Simulation summary

Within hybrid DFT (HSE06), a C dangling bond on a top-layer C_Si antisite back-bonded to three C atoms near the polar-face SiO<sub>2</sub>/4H-SiC interface (model 4) (0.9 Å into the 4H-SiC from interface 1, the Si face, (0001), of 4H-SiC against SiO2, total charge 0, reaction: C-H + NH3 → C-NH2 + H2) (remark: one path at one site in one model; the bonds that change differ from those named; not checked against measurements) is found to have an energy of the initial state relative to the neutral passivated site alone and NH3 in the gas of 0.57 eV, an energy of the transition state relative to the neutral passivated site alone and NH3 in the gas of 4.47 eV and an energy of the final state relative to the neutral passivated site alone and NH3 in the gas of 1.53 eV.